Within rev-vdW-DF2//r2SCAN+rVV10, MoCl5 adsorbed on a full inhibitor layer of trimethoxy(propyl)silane (bound by Si(nPr)(OMe)3 + H* → SiC5H13O2* + CH4O; 2.8 per nm²), less one molecule per cell, on amorphous SiO2 with 4.1×10¹⁴ OH/cm² (1.45 nm² cell) (remark: not checked against measurements; one patch of a glass that a learned potential made; the slab has a lower form) is found to have a molecular adsorption energy, E(surface + molecule) − E(surface) − E(molecule) of -0.99 eV.

MoCl5 adsorbed on a full inhibitor layer of butanethiol (bound by BuSH + OH* → C4H9S* + H2O; 2.7 per nm²) on amorphous TiO2 with 4.1 OH per nm² (1.46 nm² cell) was studied in optB88-vdW//r2SCAN+rVV10 (remark: not checked against measurements; one patch of a glass that a learned potential made), where its molecular adsorption energy, E(surface + molecule) − E(surface) − E(molecule) equals -1.68 eV.

Tricarbonyl(trimethylenemethane)ruthenium adsorbed on a full inhibitor layer of ethanol (bound by EtOH → C2H5O* + ½ H2; 6.7 per nm²) on bare W(110) slab (1.48 nm² cell) was studied in rev-vdW-DF2//r2SCAN+rVV10 (remark: not checked against measurements), where its molecular adsorption energy, E(surface + molecule) − E(surface) − E(molecule) equals -0.34 eV.

BCl3 adsorbed on H/Si(100)-(2×1) at one H per dimer atom (1.18 nm² cell) was studied in rev-vdW-DF2//r2SCAN+rVV10 (remark: not checked against measurements), where its molecular adsorption energy, E(surface + molecule) − E(surface) − E(molecule) equals -0.26 eV.

Tetrakis(dimethylamido)hafnium adsorbed on a full inhibitor layer of butanoic acid (bound by nPrCOOH + NH2* → C4H7O2* + NH3; 4.3 per nm²), less one molecule per cell, on a-Si3N4 surface bearing 4.3 NH2 groups and 4.3 NH groups per nm² (1.16 nm² cell) was studied in optB88-vdW//r2SCAN+rVV10 (remark: not checked against measurements; one patch of a glass that a learned potential made; the slab has a lower form), where its molecular adsorption energy, E(surface + molecule) − E(surface) − E(molecule) equals -0.97 eV.

Within HSE06-D3(BJ)//r2SCAN+rVV10, bis(2,4-dimethylpentadienyl)ruthenium adsorbed on Cu2O(100) with a bridging OH density of 5.6 nm⁻², as a model of the native oxide on Cu (1.43 nm² cell) (remark: not checked against measurements) is found to have a molecular adsorption energy, E(surface + molecule) − E(surface) − E(molecule) of -1.12 eV.

Within optB88-vdW//r2SCAN+rVV10, tetrakis(dimethylamido)molybdenum adsorbed on a full inhibitor layer of (dimethylamino)trimethylsilane (bound by SiMe3(NMe2) + H* → SiC3H9* + C2H7N; 2.7 per nm²) on amorphous Al2O3 with 7.2×10¹⁴ OH/cm² (1.11 nm² cell) (remark: not checked against measurements; one patch of a glass that a learned potential made; the slab has a lower form) is found to have a molecular adsorption energy, E(surface + molecule) − E(surface) − E(molecule) of -0.94 eV.

Within optB88-vdW//r2SCAN+rVV10, RuO4 adsorbed on a full inhibitor layer of 1-hexyne (bound by BuCCH → C6H9* + ½ H2; 6.1 per nm²) on bare Cu(111) slab (1.48 nm² cell) (remark: not checked against measurements; it binds more strongly between the inhibitors; the adsorbed precursor is ionized, so this holds only at about one per cell) is found to have a molecular adsorption energy, E(surface + molecule) − E(surface) − E(molecule) of -1.06 eV.

Within RPBE//r2SCAN+rVV10, (dimethylamino)trimethylsilane adsorbed on Co(0001) with 1 ML of H in fcc hollow sites (0.84 nm² cell) (remark: not checked against measurements) is found to have a molecular adsorption energy, E(surface + molecule) − E(surface) − E(molecule) of 0.37 eV.

Within rev-vdW-DF2//r2SCAN+rVV10, MoO2Cl2 adsorbed on a full inhibitor layer of benzotriazole (bound by benzotriazole → C6H4N3* + ½ H2; 5.0 per nm²) on TiN(100) (clean surface) (1.78 nm² cell) (remark: not checked against measurements; its electronic state is in doubt) is found to have a molecular adsorption energy, E(surface + molecule) − E(surface) − E(molecule) of -0.41 eV.

HfCl4 adsorbed on a full inhibitor layer of acetylacetone (enol) (bound by Hacac → C5H7O2* + ½ H2; 3.3 per nm²) on bare Mo(110) (1.54 nm² cell) was studied in rev-vdW-DF2//r2SCAN+rVV10 (remark: not checked against measurements), where its molecular adsorption energy, E(surface + molecule) − E(surface) − E(molecule) equals -0.41 eV.

Tetrakis(ethylmethylamido)hafnium adsorbed on amorphous Ta2O5 with 4.7×10¹⁴ OH/cm² (1.27 nm² cell) was studied in rev-vdW-DF2//r2SCAN+rVV10 (remark: not checked against measurements; crowded by its periodic images; one patch of a glass that a learned potential made; the slab has a lower form), where its molecular adsorption energy, E(surface + molecule) − E(surface) − E(molecule) equals -1.77 eV.

Within rev-vdW-DF2//r2SCAN+rVV10, RuO4 adsorbed on a full inhibitor layer of HCOOH (bound by HCOOH → CHO2* + ½ H2; 7.6 per nm²) on bare Ru(0001) slab (1.57 nm² cell) (remark: not checked against measurements) is found to have a molecular adsorption energy, E(surface + molecule) − E(surface) − E(molecule) of -1.09 eV.

Within r2SCAN+rVV10, MoO2Cl2 adsorbed on NiAl(110) (clean surface) (0.92 nm² cell) (remark: not checked against measurements; a structure isn't fully relaxed) is found to have a molecular adsorption energy, E(surface + molecule) − E(surface) − E(molecule) of -2.68 eV.

H2 adsorbed on amorphous HfO2 at 6.7 OH per nm² with surface O-MoO2Cl* formed via O-H* + MoO2Cl2 → O-MoO2Cl* + HCl (1.19 nm² cell) was studied in r2SCAN+rVV10 (remark: not checked against measurements; one patch of a glass that a learned potential made), where its molecular adsorption energy, E(surface + molecule) − E(surface) − E(molecule) equals -0.10 eV.

Within ωB97M-V//r2SCAN+rVV10, PCl3 adsorbed on Si0.5Ge0.5(100)-(2×1) with the dangling bond of each dimer atom saturated by one H (1.22 nm² cell) (remark: not checked against measurements; one random arrangement of the alloy) is found to have a molecular adsorption energy, E(surface + molecule) − E(surface) − E(molecule) of -0.41 eV.

MoO2Cl2 adsorbed on a full inhibitor layer of acetylacetone (enol) (bound by Hacac → C5H7O2* + ½ H2; 2.4 per nm²) on bare Pt(111) slab (1.67 nm² cell) was studied in optB88-vdW//r2SCAN+rVV10 (remark: not checked against measurements), where its molecular adsorption energy, E(surface + molecule) − E(surface) − E(molecule) equals -0.79 eV.

Tricarbonyl(trimethylenemethane)ruthenium adsorbed on a full inhibitor layer of acetic acid (bound by AcOH + OH* → C2H3O2* + H2O; 3.4 per nm²), less one molecule per cell, on W native oxide, modeled as a-WO3 with 4.1 OH/nm² (1.46 nm² cell) was studied in rev-vdW-DF2//r2SCAN+rVV10 (remark: not checked against measurements; one patch of a glass that a learned potential made), where its molecular adsorption energy, E(surface + molecule) − E(surface) − E(molecule) equals -0.65 eV.